DFT results

Crystal  Symmetry  System  Theory  Remark  Result
HfVSiO6  P3m1, No. 156  at 10 GPa  GGA-PBE  -  DOS within ~0.2 eV of EF 0.545 states/eV per atom; DOS spin polarization near EF 100 %; maximum atom-resolved spin moment 1.055 μB
Heusler FeCo2In  Fm-3m  at 9 GPa  r2SCAN meta-GGA  doubtful  DOS within ~0.2 eV of EF 0.418 states/eV per atom; DOS spin polarization near EF -20.46 %
CuSn2ZnO4  Imm2  at 3 GPa  DFT-LDA  -  DOS within ~0.2 eV of EF 0.334 states/eV per atom; maximum atom-resolved spin moment 0.000 μB
In3Te2S  I4/mmm, No. 139  at 3 GPa  DFT-LDA  -  DOS within ~0.2 eV of EF 0.418 states/eV per atom
Pb3Si5  Pmm2, No. 25  -  RPBE  -  DOS within ~0.2 eV of EF 0.262 states/eV per atom
La2TiFeO6  P4/mmm, No. 123  on the lattice of La2TiScO6  revPBE  -  DOS within ~0.2 eV of EF 0.363 states/eV per atom; DOS spin polarization near EF -40.11 %; maximum atom-resolved spin moment 3.046 μB
Ta2SiGe3  Amm2, No. 38  on the lattice of W2SiGe3  PBE+SOC  -  DOS within ~0.2 eV of EF 0.260 states/eV per atom
PbGe3  P-6m2, No. 187  -  r2SCAN+rVV10  -  DOS within ~0.2 eV of EF 0.124 states/eV per atom